| Compound | Space group | System | Functional | Result |
|---|---|---|---|---|
| A15 Nb3Ge | #223 | - | DFT-r2SCAN | average DOS within approximately ±0.2 eV of the Fermi level 1.335 states/eV per atom |
| Pt2Mo-type VNi2 | Immm | +1% uniaxial strain along [100] | rev-vdW-DF2 | average DOS within approximately ±0.2 eV of the Fermi level 0.886 states/eV per atom; average electron speed at the Fermi level 3.375 10⁵ m/s |